DFT results

BaAl2Ga2O7 (space group P6_3/m, hexagonal), at 4.5 GPa
functional: HSEsol
remark: doubtful
hole mass (harmonic mean over directions): 2.042 m_e

KRhSe2 (space group R-3m, rhombohedral), +2% [0001] uniaxial strain
functional: mBJ
hole mass (harmonic mean over directions): 1.487 m_e

Cd4HgS4Te (space group Cm)
functional: mBEEF
remark: doubtful
hole mass (harmonic mean over directions): 0.510 m_e

C10H7F2N3O (space group P-1, triclinic)
functional: PBEsol+D3
remark: doubtful
hole mass (harmonic mean over directions): 7.944 m_e

CS2 (carbon disulphide) (space group P4_2/mnm, tetragonal)
functional: MGGAC
remark: doubtful
hole mass (harmonic mean over directions): 1.212 m_e

LiAgAl2Se4 (space group I-42m, tetragonal)
functional: BLYP
remark: doubtful
hole mass (harmonic mean over directions): 0.977 m_e

C3H3ClN2O3 (space group P2_1/m, monoclinic)
functional: r²SCAN+rVV10
remark: doubtful
hole mass (harmonic mean over directions): 3.348 m_e

MgCdZn2O4 (space group R3m), +3% biaxial strain in the (11-20) plane, other dimensions held
functional: DFT-r2SCAN
hole mass (harmonic mean over directions): 0.704 m_e
energy relative to the unstrained cell: 20.28 meV/atom
mean in-plane stress, positive in tension: 8.049 GPa

Li2GeTe3 (space group P1, triclinic)
functional: HSE12
hole mass (harmonic mean over directions): 0.827 m_e

C10H10Cl4N2Pt (space group C2/m, monoclinic), at 6 GPa
functional: rVV10
hole mass (harmonic mean over directions): 3.079 m_e

Au2AlAsSe4 (space group I-4, tetragonal)
functional: DFT-PBEsol
hole mass (harmonic mean over directions): 0.437 m_e

LiSrHfNbO6 (space group F-43m, cubic)
functional: DFT-r2SCAN
remark: doubtful
hole mass (harmonic mean over directions): 1.470 m_e

wolframite-type zinc tungsten oxide, (010)-plane biaxial strain: +2%, cell clamped out of plane
functional: GAM
remark: doubtful
hole mass (harmonic mean over directions): 2.271 m_e

SrTiIrAl (space group F-43m, cubic)
functional: DFT-r2SCAN
hole mass (harmonic mean over directions): 0.521 m_e
elastic constant C11: 172.7 GPa
elastic constant C12: 85.03 GPa
elastic constant C44: -2.02 GPa

SnO2 (stannic oxide), free-standing 2D crystal
functional: DFT-r2SCAN
hole mass (harmonic mean over directions): 3.443 m_e
mean in-plane Young's modulus of the sheet: 134.8 N/m

C26H8Br2F14N2O4 (space group P-1, triclinic)
functional: r²SCAN+rVV10
remark: doubtful
hole mass (harmonic mean over directions): 4.821 m_e

BiGaSeO6 (space group P312, trigonal), at the lattice parameters of BiGaTeO6
functional: DFT-PBEsol
hole mass (harmonic mean over directions): 0.614 m_e
shear modulus (Hill average): 57.25 GPa
Young's modulus (Hill average): 146.2 GPa
elastic constant C11: 217.5 GPa
elastic constant C12: 92.28 GPa
elastic constant C13: 58.36 GPa

Ge3SnSe2Te2 (space group P4mm, tetragonal)
functional: MS0
hole mass (harmonic mean over directions): 0.060 m_e

Li5NBr2 (space group Immm)
functional: DFT-PBEsol
remark: doubtful
hole mass (harmonic mean over directions): 4.367 m_e

CaGa2SSe3 (space group P1)
functional: DFT-PBEsol
remark: doubtful
hole mass (harmonic mean over directions): 1.221 m_e

Be3HgSe4 (space group P-43m, cubic)
functional: SCAN
hole mass (harmonic mean over directions): 0.367 m_e

ordered In0.6Sc0.4N (space group C2/m, monoclinic), +3% [001] uniaxial strain
functional: DFT-PBEsol
hole mass (harmonic mean over directions): 0.451 m_e
energy relative to the unstrained cell: 10.60 meV/atom
uniaxial stress, positive in tension: 9.647 GPa

C28H14O6 (space group P2_1/c, monoclinic), at 8 GPa
functional: DFT-r2SCAN
hole mass (harmonic mean over directions): 1.405 m_e

Mg2LaBiO6 (space group R3, rhombohedral)
functional: MS0
remark: doubtful
hole mass (harmonic mean over directions): 2.532 m_e